Simulation summary

We ran r²SCAN+rVV10 on an isolated Rh atom on suspended single-layer h-BN containing a V_B, strained 6% biaxially in tension (remark: not checked against measurements; leaving the opening costs more) and found that its barrier to pass through the sheet from where it lands is 1.11 eV.

When isolated Mn atom on substrate-free 1T-SnS2 single layer with a cross-layer S vacancy pair on nearest-neighbour top and bottom sites is calculated with rev-vdW-DF2 on r²SCAN+rVV10 geometries (remark: not checked against measurements), the barrier to pass through the sheet from where it lands is 1.61 eV.

When Cu adatom on free-standing 1H-WSe2 monolayer with a WSe_3 vacancy cut from the upper face, one W removed with three of its Se neighbours is calculated with HSE06+rVV10 on r²SCAN+rVV10 geometries (remark: not checked against measurements; leaving the opening costs more), the barrier to pass through the sheet from where it lands (from above) is 0.03 eV.

We ran rev-vdW-DF2 on r²SCAN+rVV10 geometries on one Pd atom on free-standing pristine monolayer 1H-MoS2 (remark: not checked against measurements; the top is a crossing of two electronic states; assumes that the spin changes freely) and found that its barrier to pass through the sheet from where it lands is 5.55 eV.

We ran HSE06+rVV10 on r²SCAN+rVV10 geometries on single Ni atom on free-standing monolayer 1H-MoSe2 with one Se of the top layer substituted by O (remark: not checked against measurements; the path crosses beside the opening; a trap on the path costs more to leave) and found that its barrier to pass through the sheet from where it lands (from above) is 0.99 eV and its barrier to pass through the sheet from where it lands (from below) is 1.34 eV.

When a single Ir atom on unsupported pristine single-layer graphene at 6% equibiaxial tensile strain is calculated with RPBE on r²SCAN+rVV10 geometries (remark: not checked against measurements), the barrier to pass through the sheet from where it lands is 2.77 eV.

When single Cr atom on suspended single-layer 1T-HfS2 with one V_S in the top face is calculated with r²SCAN+rVV10 (remark: not checked against measurements; assumes that the spin changes freely), the barrier to pass through the sheet from where it lands (from above) is 2.07 eV and the barrier to pass through the sheet from where it lands (from below) is 2.07 eV.

We ran RPBE on r²SCAN+rVV10 geometries on isolated K atom on substrate-free 1T-PtSe2 single layer with a cross-layer Se vacancy pair on nearest-neighbour top and bottom sites (remark: not checked against measurements) and found that its barrier to pass through the sheet from where it lands is 2.72 eV.

When free-standing defect-free H-phase MoS2 monolayer with one Na adatom, at 6% biaxial tensile strain is calculated with r²SCAN+rVV10 (remark: not checked against measurements), the barrier to pass through the sheet from where it lands is 4.37 eV.

When one K atom on free-standing monolayer 1T-TiS2 with one S vacancy in the upper face is calculated with HSE06+rVV10 on r²SCAN+rVV10 geometries (remark: not checked against measurements), the barrier to pass through the sheet from where it lands (from above) is 4.73 eV and the barrier to pass through the sheet from where it lands (from below) is 4.71 eV.

We ran RPBE on r²SCAN+rVV10 geometries on Sb adatom on free-standing 1H-WS2 monolayer with a WS_3 vacancy cut from the upper face, one W removed with three of its S neighbours (remark: not checked against measurements; leaving the opening costs more) and found that its barrier to pass through the sheet from where it lands (from above) is 1.28 eV and its barrier to pass through the sheet from where it lands (from below) is 1.20 eV.

When one Re atom on suspended graphene with a H-saturated double vacancy, each of its 4 edge atoms bearing one H is calculated with RPBE on r²SCAN+rVV10 geometries (remark: not checked against measurements; a trap on the path costs more to leave; the highest hop lies on one face, not in the crossing; assumes that the spin changes freely; leaving the opening costs more), the barrier to pass through the sheet from where it lands is 0.52 eV.

When one Nb atom on free-standing monolayer 1H-NbS2 with two S vacancies, one in each face and as close as they can be is calculated with RPBE on rev-vdW-DF2 geometries (remark: not checked against measurements; a trap on the path costs more to leave), the barrier to pass through the sheet from where it lands is 1.47 eV.

When Sb adatom on a free-standing 1H-NbS2 monolayer containing a single top-layer S vacancy is calculated with rev-vdW-DF2 (remark: not checked against measurements), the barrier to pass through the sheet from where it lands (from above) is 3.90 eV and the barrier to pass through the sheet from where it lands (from below) is 3.81 eV.

We ran HSE06+rVV10 on r²SCAN+rVV10 geometries on one Bi atom on a free-standing graphene membrane from which one C atom has been removed (remark: not checked against measurements) and found that its barrier to pass through the sheet from where it lands is 7.16 eV.

When Ni adatom on free-standing 1L 1H-TaS2 with one V_Ta point defect is calculated with RPBE on rev-vdW-DF2 geometries (remark: not checked against measurements; leaving the opening costs more), the barrier to pass through the sheet from where it lands is 0.17 eV and the barrier to pass through the sheet from its deepest site is 0.38 eV.

We ran RPBE on r²SCAN+rVV10 geometries on one V atom on suspended single-layer 1H-MoS2 with a vacancy cluster of one Mo plus three nearest-neighbour S atoms, cut from the top face (remark: not checked against measurements; the top is a crossing of two electronic states; leaving the opening costs more) and found that its barrier to pass through the sheet from where it lands (from above) is 0.11 eV and its barrier to pass through the sheet from where it lands (from below) is 0.41 eV.

We ran rev-vdW-DF2 on r²SCAN+rVV10 geometries on an isolated Na atom on suspended single-layer h-BN containing a V_B, strained 6% biaxially in tension (remark: not checked against measurements; leaving the opening costs more) and found that its barrier to pass through the sheet from where it lands is 1.57 eV.

We ran HSE06+rVV10 on r²SCAN+rVV10 geometries on one Sc atom on an ideal, vacancy-free hexagonal bilayer SiO2 film (free-standing) (remark: not checked against measurements; assumes that the spin changes freely) and found that its barrier to pass through the sheet from where it lands is 1.19 eV.

We ran rev-vdW-DF2 on r²SCAN+rVV10 geometries on one Ca atom on free-standing pristine monolayer InSe (remark: not checked against measurements; may not be converged; a trap on the path costs more to leave) and found that its barrier to pass through the sheet from where it lands is 0.79 eV.

When Cr adatom on free-standing single-layer 1H-MoS2 with a 21.8° tilt boundary of 5- and 7-fold rings containing Mo-Mo bonds is calculated with r²SCAN+rVV10 (remark: not checked against measurements; assumes that the spin changes freely; leaving the opening costs more), the barrier to pass through the sheet from where it lands is 0.93 eV.

When a single K adatom on suspended graphene containing a triple vacancy is calculated with r²SCAN+rVV10 (remark: not checked against measurements), the barrier to pass through the sheet from where it lands is 4.42 eV.

When Bi adatom on free-standing 1H-MoS2 monolayer with a MoS_3 vacancy cut from the upper face, one Mo removed with three of its S neighbours is calculated with r²SCAN+rVV10 (remark: not checked against measurements; leaving the opening costs more), the barrier to pass through the sheet from where it lands (from above) is 1.68 eV and the barrier to pass through the sheet from where it lands (from below) is 1.61 eV.

When a lone indium (In) atom on free-standing monolayer hexagonal BN with a single B vacancy whose 3 surrounding atoms are O-substituted is calculated with r²SCAN+rVV10 (remark: not checked against measurements), the barrier to pass through the sheet from where it lands is 4.86 eV.